According to r²SCAN+rVV10, the etch step (*NH)2(*O)SiF + HF(g) → (*NH)2SiF2 + *OH (HF breaking the Si-O back bond; NH in place of two of the site's O neighbours) on hydroxylated α-cristobalite SiO₂(101) (4.9 OH/nm², single silanols) (in-plane cell area of 1.63 nm²) (remark: charges from the smooth valence density) has a Bader charge of the reacting O atom at the transition state of -1.57 e, a Bader charge of the reacting Si atom at the transition state of 3.19 e, a Bader charge of the reacting F atom at the transition state of -0.80 e and a Bader charge of the reacting H atom at the transition state of 0.69 e.